Calculated properties

[DFT (r2SCAN)] TiSn2 [Fddd], (010) surface, 4.8 Å film: work function = 3.9 eV
[MS0] YbNi2B2C [I4/mmm]: density of states within about 0.2 eV of the Fermi level = 0.197 states/eV per atom
[DFT-PBEsol] LaCrS3 [Pnma], P substituting for S (next to 2 Cr), 1 in 24: substitution energy = 1.7 eV
[DFT (r2SCAN)] Ni3RuSi4 [R3], Sb_Si (next to 6 Ni, 1 Ru and 6 Si), 1 in 16: substitution energy = 2.4 eV
[r2SCAN-L] L12 Cu3Au [Pm-3m], Ca_Cu, 1 in 24 (remark: doubtful: it includes the strain energy of another functional's geometry): substitution energy = -0.1 eV
[DFT (r2SCAN)] Al3PdCo2Zr3 [P31m], neutral Pd_Zr, 27-atom cell, from the pure elements: formation energy = 1.4 eV
[DFT (r2SCAN)] Y2LaMg9 [R-3m]: lattice constant a = 6.074 Å, lattice constant c = 29.48 Å
[hybrid DFT (HSE06)] SnGe2SiSe8 [P2]: mean distance from Se to its 2 nearest neighbours = 2.392 Å
[SCAN+rVV10] MgLa2 [Cmcm], (001) surface, 5.7 Å film (remark: doubtful: the cells may differ in a second way, such as a distortion that only some of them made, so their differences needn't come from the stated change): density of states within about 0.2 eV of the Fermi level = 1.257 states/eV per atom
[DFT (r2SCAN)] Y2OS2 [P21/c], As substituting for S (5-fold site), 1 in 16: net spin moment of the cell = 1 μB, largest spin moment on one atom = 0.471 μB
[DFT (r2SCAN)] TiHfN(001) surface [C2/m], 9.7 Å film: surface energy = 1.9 J/m²
[DFT (r2SCAN)] TiCo4Ge6 [I-42m], (001) surface, 12.7 Å film: mean distance to the nearest neighbour = 2.331 Å, distance between the film's outermost nuclei = 12.38 Å, shortest distance between two atoms = 2.223 Å
[DFT-PBEsol] CuPdV3 [I4mm] (remark: without LO-TO splitting): highest zone-center phonon = 316 cm⁻¹
[DFT (r2SCAN)] SnIn2Mg3O8 [Cm], neutral V_Mg (site 1 of 3), 28-atom cell: net spin moment of the cell = 2 μB, largest spin moment on one atom = 0.787 μB
[hybrid DFT (HSE06)] GaNb4Sb2(101) surface [I4/mcm], 6.7 Å film: calculated band gap = 0.0 eV
[DFT-PBEsol] ZnPd3Pt3 [P63/m], neutral O_i, 28-atom cell: density of states within about 0.4 eV of the Fermi level = 1.139 states/eV per atom
[DFT-PBEsol] HgCd2Se3 [R3], neutral V_Cd (site 2 of 2), 24-atom cell (remark: doubtful: the moment doesn't fit the electron count, so bands are partly filled on this k-mesh): net spin moment of the cell = 1.161 μB, largest spin moment on one atom = 0.148 μB
[DFT (r2SCAN)] VPdAu [I4mm]: volume = 15 Å³ per atom
[HISS] zircon-type VYbO4(110) surface, 4.9 Å film: magnetic moment = 0.2 μB per atom
[vdW-DF2] In3CuRh2La3(10-10) surface [P-62m], 6.5 Å film: calculated band gap = 0.0 eV
[DFT (r2SCAN)] L12 TaCo3 [Pm-3m], Zr substituting for Co, 1 in 24: lattice constant a = 3.641 Å, mean distance from the doped site to its 12 nearest neighbours = 2.670 Å, change in volume per atom = 3.388 %
[DFT (r2SCAN)] CuNi2Y [R-3m]: density of states within about 0.2 eV of the Fermi level = 0.505 states/eV per atom, mean Fermi velocity = 4.754 10⁵ m/s
[hybrid DFT (HSE06)] Sr2SiGeF2 [Cm]: calculated band gap = 1.2 eV
[DFT-PBEsol] TiNb3CN3 [R3m]: lowest optical phonon at the zone centre (negative if imaginary) = 118.6 cm⁻¹